| Crystal | Symmetry | System | Theory | Remark | Result |
|---|---|---|---|---|---|
| trigonal HfPd3Al2 | P-3m1, #164 | substitutional gold impurity at the palladium site (Au_Pd) (next to 7 Al, 1 Hf and 6 Pd), sublattice concentration 1/18 | r²SCAN | - | density of states within about 0.4 eV of the Fermi level 0.430 states/eV per atom |
| triclinic ordered Cd0.25Hg0.25Zn0.5Se | P1, #1 | substitutional gallium impurity at the zinc site (Ga_Zn) (site 2 of 2), sublattice concentration 1/8 | optPBE-vdW | doubtful: it includes the strain energy of another functional's geometry | substitution energy 0.8 eV |
| TaTi5C4Si2 | P-3m1 | neutral Ta vacancy, 48-atom cell, from the pure elements | GGA-PBEsol | - | formation energy 6.3 eV |
| rhombohedral Hf2Al2Si2C5 | R3m, #160 | substitutional lead impurity at the aluminum site (Pb_Al) (3-fold site), sublattice concentration 1/8 | r2SCAN+SOC | - | density of states within about 0.4 eV of the Fermi level 0.203 states/eV per atom |